DFT-PBE gives BaLaO₆Ti₂ in Fm-3m, cubic a total magnetic moment per atom of 0.00 Bohr magnetons per atom.
rev-vdW-DF2 gives AlOI in Pmmn a total magnetic moment per atom of 0.00 Bohr magnetons per atom.
r2SCAN+U gives Cs₄Fe₅O₁₀ in I-4, tetragonal a total magnetic moment per atom of 0.00 Bohr magnetons per atom.
HSE06+D3 predicts that I₂MgO₆ in P-3, trigonal has a total magnetic moment per atom of 0.00 Bohr magnetons per atom.
r2SCAN+U gives Ce₂O₁₀Yb₇ in P2/m, monoclinic (remark: the magnetic order is undecided) a total magnetic moment per atom of 0.09 Bohr magnetons per atom.
r2SCAN+U+rVV10 gives VMoCl6 in F222 a total magnetic moment per atom of 0.00 Bohr magnetons per atom.
DFT-PBE predicts that B₂O₈V₃ in R3m, rhombohedral has a total magnetic moment per atom of 0.00 Bohr magnetons per atom.
r2SCAN+rVV10 gives RaS·8H₂O in P4, tetragonal a total magnetic moment per atom of 0.00 Bohr magnetons per atom.